First-principles data

* otherwise H-terminated Si(110), reaction SiH3CH3(g) → SiH3* + CH3* (dissociative adsorption) at two bonded surface atoms (bare Si and bare Si), 1.25 nm² slab cell: transition-state theory on HSE06-D3(BJ)//r2SCAN+rVV10 with a CCSD(T) cluster correction (remark: r2SCAN+rVV10 missed its lab check on barriers) common logarithm of the barrier-crossing frequency per free site, in s⁻¹, from the gas at 1 Torr and 400 °C -6.1, common logarithm of the barrier-crossing frequency per free site, in s⁻¹, from the gas at 1 Torr and 600 °C -4.3, common logarithm of the barrier-crossing frequency per free site, in s⁻¹, from the gas at 1 Torr and 800 °C -3.1, common logarithm of the barrier-crossing frequency per free site, in s⁻¹, from the gas at 1 Torr and 1000 °C -2.3, log10 k_ads→TS (k in s⁻¹) at 400 °C 1.8, log10 k_ads→TS (k in s⁻¹) at 600 °C 4.2
* a-In–Ga–Zn–O with cation ratio In:Ga:Zn = 4:2:3, In atom (bonded to 5 O at 2.06 to 2.21 Å), quenched sample no. 5, free of defects: r2SCAN with semicore states (remark: such values missed their lab check, which had only other elements; a learned potential made the glass) indium-115 quadrupolar coupling C_Q 137 MHz